DFT results

Q: What does r2SCAN+rVV10 give for a surface N atom (bonded to H and Si, and to Hf of the adsorbate; accepting an H bond from N; 0.1 Å above the adsorbate-free surface's top heavy atom) beside the adsorbed product of the step N-Hf(NMe2)3* + NH3 → N-Hf(NH2)(NMe2)2* + HNMe2 (earlier: Hf(NMe2)4 binds at N-H and loses NMe2 as HNMe2) on β-Si3N4(0001) (6.0 NH2/nm², 6.0 NH/nm²) (adsorption density 0.67 nm⁻²) (remark: the product may have lower forms)?
A: The nitrogen–hydrogen bond length is 1.01 Å, the nitrogen–silicon bond length is 1.70 Å, the surface–adsorbate N–Hf bond length is 2.12 Å and the acceptor···H separation in the H bond accepted from N–H is 2.26 Å.